First-principles data

We ran r²SCAN on S on N's site next to Zn on Ga's site in wurtzite GaN (space group P63mc) (charge 0, Cs symmetry) and found that its average S–Ga bond length over 3 bonds to the defect S is 2.231 Å and its net spin magnetic moment is 0 μ_B.